Computed values

formula, space group, system, method, remark, result
Ga2Os(001) slab, No. 70, 10.9 Å film, HSE06, "doubtful: the k-mesh, or the interpolation on it, may be too coarse", workfunction 4.5 eV
MoSSe, No. 51, "two-dimensional crystal, 2 layers", HSE06+D3, -, electron affinity (EA) 3.9 eV
Zr3S2Se4, No. 156, "Sb atom occupying a Se lattice site (site 4 of 4), 1 in 16", HSE06+D3(BJ), "doubtful: the run may have ended in a false, metastable or unconverged electronic or spin state", calculated energy separation between the highest filled and lowest empty states 0.000 eV; net spin magnetization integrated over the cell 0.000 μB; largest local spin magnetic moment μ_spin 0.000 μB
zinc silicate phase II, -, "Pt atom occupying a Si lattice site, 1 in 4", PBEsol, -, energy of substitution 10.6 eV
Co7Cr, No. 225, "neutral Cr-on-Co antisite defect (next to 10 Co and 2 Cr), 32-atom cell", PBEsol, doubtful, density of states within about 0.4 eV of the Fermi energy 1.401 states/eV per atom; spin polarisation near the Fermi level -27.00 %; net spin magnetization integrated over the cell 26.08 μB; largest local spin magnetic moment μ_spin 1.568 μB
PbCa2I6, No. 162, "two-dimensional crystal, 1 layer", HSE06+D3, -, calculated VBM–CBM gap 4.3 eV
Rh2P2SeS, No. 4, -, BEEF-vdW, doubtful, m_h* (harmonic average over directions) 0.423 m_e
ZnPt2Rh(11-20) slab, No. 166, 9.6 Å film, vdW-DF-cx, doubtful: it includes the strain energy of another functional's geometry, surface formation energy 2.5 J/m²
Al2GaN3, No. 157, "neutral N vacancy defect (next to 4 Al), 36-atom cell, from the pure elements", SevenNet-l3i5 (machine-learned potential), -, defect formation energy 6.5 eV
InRuLa, No. 189, -, PET-OMAD-S (machine-learned potential), without LO-TO splitting, top zone-centre optical mode 175 cm-1
aluminum (Al), No. 157, "In on a lattice site (site 1 of 4), 1 in 54", MVS, doubtful, density of states within about 0.4 eV of the Fermi energy 0.415 states/eV per atom
In3PtY4(110) slab, No. 123, 7.5 Å film, r²SCAN, -, workfunction 3.6 eV
NiAuAgIn2, P3m1, "neutral B interstitial, 30-atom cell", HSE06, "doubtful: the cells may differ in a second way, such as a distortion that only some of them made, so their differences needn't come from the stated change", density of states within about 0.4 eV of the Fermi energy 0.331 states/eV per atom
CuNaKAs, No. 11, "Cd atom occupying a Cu lattice site, 1 in 8", r2SCAN+SOC, doubtful: it includes the strain energy of another functional's geometry, energy of substitution 0.7 eV
Ru3W(100) slab, No. 139, 3.8 Å film, HSE06, -, density of states within about 0.2 eV of the Fermi energy 0.807 states/eV per atom
MgP4, P21/c, -, r2SCAN+rVV10, doubtful: it includes the strain energy of another functional's geometry, formation energy per atom -0.4 eV per atom
ordered CdS0.2Te0.8(010) slab, No. 8, 6.8 Å film, LDA, -, valence band maximum below the vacuum level 5.6 eV
diiron silicide (Fe2Si), No. 164, -, PBEsol+DMFT, -, largest paramagnetic-state d-shell local moment at long times 2.317 μB; largest instantaneous d-electron local moment 2.585 μB
CdSn7O8, Pmm2, "neutral Sn vacancy (site 3 of 4), 32-atom cell, from the pure elements", r²SCAN, doubtful: it includes the strain energy of another functional's geometry, defect formation energy 1.9 eV
Mo10Ta, No. 12, "neutral Mo vacancy defect (site 4 of 5), 33-atom cell, Ta-rich", PBEsol, -, defect formation energy 3.4 eV
GaIn2As2Sb, No. 1, "Sn atom occupying a Ga lattice site (next to 3 As and 1 Sb), 1 in 6", PET-MAD-S 1.6 (machine-learned potential), -, energy of substitution 0.5 eV
CdSnCl6, R-3, -, MACE-MPA-0 (machine-learned potential), -, volume 27 Å^3/atom
V3Ta4C7, No. 166, -, r²SCAN, -, density of states within about 0.4 eV of the Fermi energy 0.435 states/eV per atom
Pd3Pt3Ge2Si, No. 174, -, PBEsol, -, K_0 201 GPa